Simulation summary

r2SCAN+rVV10 shifted to the HSE06 gap run on monoclinic Ag1 Bi1 O2 [P21/m, No. 11] finished: direct absorption onset at α = 1 μm⁻¹ = 3.26 eV, theoretical absorption onset energy minus bandgap = 0.68 eV, direct absorption onset at α = 10 μm⁻¹ = 3.74 eV, optical absorption coefficient for vertical transitions at a wavelength of 589 nm = 0.00 per μm, η_max of an ideal 0.5 μm thick solar cell (direct transitions only) = 3.3 %
r2SCAN+rVV10 shifted to the HSE06 gap run on triclinic C7H8CuIN2O [P-1, No. 2] finished: direct absorption onset at α = 1 μm⁻¹ = 2.84 eV, theoretical absorption onset energy minus bandgap = 0.04 eV, direct absorption onset at α = 10 μm⁻¹ = 3.24 eV, optical absorption coefficient for vertical transitions at a wavelength of 589 nm = 0.00 per μm, η_max of an ideal 0.5 μm thick solar cell (direct transitions only) = 6.4 %
r2SCAN+rVV10 shifted to the HSE06 gap run on K4ZrTe4 [P42/nmc] finished: direct absorption onset at α = 1 μm⁻¹ = 3.11 eV, theoretical absorption onset energy minus bandgap = 0.17 eV, direct absorption onset at α = 10 μm⁻¹ = 3.19 eV, optical absorption coefficient for vertical transitions at a wavelength of 589 nm = 0.00 per μm, η_max of an ideal 0.5 μm thick solar cell (direct transitions only) = 3.3 %
r2SCAN shifted to the HSE06 gap run on rhombohedral Cs1 Cu1 F6 [R-3m, No. 166] finished: direct absorption onset at α = 1 μm⁻¹ = 2.91 eV, theoretical absorption onset energy minus bandgap = 0.24 eV, direct absorption onset at α = 10 μm⁻¹ = 3.07 eV, optical absorption coefficient for vertical transitions at a wavelength of 589 nm = 0.00 per μm, η_max of an ideal 0.5 μm thick solar cell (direct transitions only) = 5.0 %
r2SCAN+rVV10 shifted to the HSE06 gap run on PdB2S4O16 [P-1] finished: direct absorption onset at α = 1 μm⁻¹ = 5.30 eV, theoretical absorption onset energy minus bandgap = 1.63 eV, direct absorption onset at α = 10 μm⁻¹ = 5.59 eV, optical absorption coefficient for vertical transitions at a wavelength of 589 nm = 0.00 per μm, η_max of an ideal 0.5 μm thick solar cell (direct transitions only) = 0.1 %
r2SCAN+rVV10 shifted to the HSE06 gap run on tetragonal K2 Se4 Sn1 Sr1 [I-42m, No. 121] finished: direct absorption onset at α = 1 μm⁻¹ = 2.89 eV, theoretical absorption onset energy minus bandgap = 0.13 eV, direct absorption onset at α = 10 μm⁻¹ = 3.22 eV, optical absorption coefficient for vertical transitions at a wavelength of 589 nm = 0.00 per μm, η_max of an ideal 0.5 μm thick solar cell (direct transitions only) = 5.6 %
r2SCAN+U+rVV10 shifted to the HSE06 gap run on monoclinic Mn1 O4 Pd1 [C2/m, No. 12] finished: direct absorption onset at α = 1 μm⁻¹ = 3.21 eV, theoretical absorption onset energy minus bandgap = 0.44 eV, direct absorption onset at α = 10 μm⁻¹ = 3.38 eV, optical absorption coefficient for vertical transitions at a wavelength of 589 nm = 0.00 per μm, η_max of an ideal 0.5 μm thick solar cell (direct transitions only) = 3.0 %
r2SCAN shifted to the HSE06 gap run on Ba2SrTeO6 [C2/m] finished: direct absorption onset at α = 1 μm⁻¹ = 5.90 eV, theoretical absorption onset energy minus bandgap = 0.62 eV, direct absorption onset at α = 10 μm⁻¹ = 6.45 eV, optical absorption coefficient for vertical transitions at a wavelength of 589 nm = 0.00 per μm, η_max of an ideal 0.5 μm thick solar cell (direct transitions only) = 0.0 %
r2SCAN shifted to the HSE06 gap with spin–orbit coupling run on BiMg2VO6 [Cmcm] finished: direct absorption onset at α = 1 μm⁻¹ = 4.65 eV, theoretical absorption onset energy minus bandgap = 0.27 eV, direct absorption onset at α = 10 μm⁻¹ = 4.90 eV, optical absorption coefficient for vertical transitions at a wavelength of 589 nm = 0.00 per μm, η_max of an ideal 0.5 μm thick solar cell (direct transitions only) = 0.0 %
r2SCAN shifted to the HSE06 gap run on KAlPH [P63mc] finished: direct absorption onset at α = 1 μm⁻¹ = 3.70 eV, theoretical absorption onset energy minus bandgap = 0.60 eV, direct absorption onset at α = 10 μm⁻¹ = 4.25 eV, optical absorption coefficient for vertical transitions at a wavelength of 589 nm = 0.00 per μm, η_max of an ideal 0.5 μm thick solar cell (direct transitions only) = 0.4 %
r2SCAN shifted to the HSE06 gap run on SrCa4S5 [C2/m] finished: direct absorption onset at α = 1 μm⁻¹ = 4.16 eV, theoretical absorption onset energy minus bandgap = 0.75 eV, direct absorption onset at α = 10 μm⁻¹ = 4.28 eV, optical absorption coefficient for vertical transitions at a wavelength of 589 nm = 0.00 per μm, η_max of an ideal 0.5 μm thick solar cell (direct transitions only) = 0.0 %
r2SCAN shifted to the HSE06 gap run on rhombohedral Na4 O9 Si3 Sr1 [R32, No. 155] finished: direct absorption onset at α = 1 μm⁻¹ = 6.26 eV, theoretical absorption onset energy minus bandgap = 0.21 eV, direct absorption onset at α = 10 μm⁻¹ = 7.57 eV, optical absorption coefficient for vertical transitions at a wavelength of 589 nm = 0.00 per μm, η_max of an ideal 0.5 μm thick solar cell (direct transitions only) = 0.0 %